Crystal & Symmetry & Case & Method & Remark & Calculated energy band gap [eV] & lab value \\
\hline
Al$_3$V$_2$ & P4/m, tetragonal & - & r2SCAN meta-GGA & - & 0.00 & - \\
TeSe2 & C2 & at 4 GPa & DFT-LDA & doubtful: the gap is so narrow that the bands may be crossed or inverted & 0.05 & - \\
Sn$_2$Cu$_2$Co & P$\bar{6}$m2, hexagonal & - & HSE06 hybrid DFT & - & 0.00 & - \\
ThOsH6 & R-3m & at 6 GPa & mBJ+SOC & - & 2.20 & - \\
KTaAs2 & I-42d & - & DFT (PBEsol) & - & 0.63 & - \\
TiCdLiNaO$_4$ & I$\bar{4}$, tetragonal & under biaxial strain of -3% in the (001) plane & r2SCAN+D3(BJ) & - & 3.42 & - \\
monoclinic strontium carbide & - & - & DD-RSH-CAM & - & 4.70 & - \\
SnBaNa$_2$O$_4$ & I$\bar{4}$2m, tetragonal & - & DFT-LDA & - & 2.52 & - \\
TiSiO4 & I-4 & +3% biaxial strain in the (001) plane, other dimensions held & GW (G0W0 from HSE06) & - & 7.34 & - \\
ScRbSe$_2$ & R$\bar{3}$m, rhombohedral & - & HSE06 hybrid DFT & - & 2.33 & - \\
Mg4SnS4Te & R3m & - & HSE06 hybrid DFT & - & 1.25 & - \\
Al$_2$Pt$_2$LaSc & P$\bar{3}$m1, trigonal & at p = 12 GPa & rev-vdW-DF2 & - & 0.00 & - \\
TlCuSe$_2$ & P$\bar{4}$m2, tetragonal & lattice fixed to that of CuInSe$_2$ & HSE06 hybrid DFT & - & 0.00 & - \\
GaInCuAgTe$_4$ & I$\bar{4}$, tetragonal & - & HSE06 hybrid DFT & - & 1.09 & - \\
fcc palladium & - & uniaxial strain ε = +2.4% along [110] & HSE06 hybrid DFT & - & 0.00 & unstrained Pd (Fm-3m): band gap = 0 eV (a metal, no gap) \\
monoclinic aluminum niobate & C2/m, monoclinic & - & HSE06 hybrid DFT & - & 5.12 & - \\
Ag$_4$OSe & P4mm, tetragonal & - & r2SCAN+D3(BJ) & doubtful: it relaxed to a cell whose proportions differ from the given one's by over 8% & 0.49 & - \\
MnCaBr$_6$ & C2, monoclinic & - & DD-r2SCANH & - & 1.41 & - \\
Bi$_2$Au$_3$Na$_2$Cs & R$\bar{3}$m, rhombohedral & - & HSE06 hybrid DFT & - & 0.44 & - \\
LuAsO4 & P4/nbm & - & RS-DDH & - & 6.02 & - \\
InCdTlI$_6$ & P312, trigonal & - & DD-r2SCANH & - & 2.99 & - \\
Mo$_6$Ta$_2$Ti & P$\bar{3}$1m, trigonal & - & HSE12s+SOC & - & 0.00 & - \\
HfCo$_2$Si$_2$ & I4/mmm, tetragonal & under biaxial strain of -1% in the (110) plane & HLE17 & - & 0.00 & - \\
CrB-type YGe & Cmcm, orthorhombic & under biaxial strain of -1.6% in the (001) plane & HSE06 hybrid DFT & - & 0.00 & unstrained YGe (Cmcm): band gap = 0 eV (metallic, no gap) \\